Compound & System & Method & Remark & Result \\
\hline
otherwise clean Ge(001)-2×1 & reaction In(CH3)2* → InCH3* + CH3* (decomposition of an adsorbed fragment; the group's CH3 moves to a surface Ge atom that is three or more bonds from its site, and its In atom bonds to a surface Ge atom that is two bonds from its site) at the two atoms of one dimer (Ge-In(CH3)2 and Ge-CH3), 2.56 nm² cell & transition-state theory on r2SCAN+rVV10 & this method missed its lab check on barriers; the reference surface relaxed to a lower form & log10 of the rate constant in s⁻¹ at 300 °C 7.2; log10 of the rate constant in s⁻¹ at 400 °C 7.9; log10 of the rate constant in s⁻¹ at 500 °C 8.5 \\
α-cristobalite SiO2(101) with single silanols (one OH per surface Si) at 4.9 per nm² & reaction O-VO(OiPr)2* → O-VHO(OiPr)* + Me2C=O (β-hydride elimination; following O-H* + VO(OiPr)3 → O-VO(OiPr)2* + iPrOH; the grafted V is bonded to one O of the surface), 1.63 nm² simulation cell & transition-state theory on ωB97M-V//r2SCAN+rVV10 & not checked against measurements; the products lie above the transition state & log10 of the rate constant in s⁻¹ at 100 °C -10.7; log10 of the rate constant in s⁻¹ at 200 °C -5.7; log10 of the rate constant in s⁻¹ at 300 °C -2.4; log10 of the rate constant in s⁻¹ at 400 °C -0.1 \\
H-terminated Si(100)-(2×1) with one H per dimer atom & reaction Si-H* + Sb(NMe2)3 → Si-Sb(NMe2)2* + HNMe2 (ligand exchange on a hydrogen-ended surface), 1.18 nm² simulation cell & transition-state theory on rev-vdW-DF2//r2SCAN+rVV10 & not checked against measurements & lg(k/s⁻¹), adsorbed state → TS, at 100 °C 6.9; lg(k/s⁻¹), adsorbed state → TS, at 200 °C 8.1; lg(k/s⁻¹), adsorbed state → TS, at 300 °C 8.9; lg(k/s⁻¹), adsorbed state → TS, at 400 °C 9.4 \\